amorphous SiO2 surface with an OH density of 4.1 nm⁻², etch step (*O)2SiF2 + H2O(g) → (*O)SiF2(OH) + *OH (H2O breaking the Si-O back bond), at a site where one Si atom starts bonded to F at 1.58, F at 1.58, O at 1.59, O at 1.61 Å, 1.45 nm² cell by ωB97M-V//r2SCAN+rVV10 (remark: r2SCAN+rVV10 missed its lab check on barriers; one patch of a glass that a learned potential made; one site of one small amorphous model; the reference surface relaxed to a lower form; the surface is metastable, as it has a lower form) -> activation barrier (from the adsorbed state) 1.15 eV, transition-state energy (relative to the separated reactants) 0.75 eV, reverse barrier 0.95 eV, overall barrier (largest rise from any state to a later one) 1.15 eV
clean Si(001)-(2×1), reaction SiH2Cl2(g) → SiH2Cl* + Cl* (dissociative adsorption; the two halves go to the two atoms of one dimer) at whichever two nearby dimer atoms give the lowest path (bare Si and bare Si), 2.36 nm² cell by HSE06-D3(BJ)//r2SCAN+rVV10 (remark: r2SCAN+rVV10 missed its lab check on barriers) -> activation barrier (from the adsorbed state) 0.06 eV, transition-state energy (relative to the separated reactants) -0.53 eV, reverse barrier 1.95 eV, overall barrier (largest rise from any state to a later one) 0.06 eV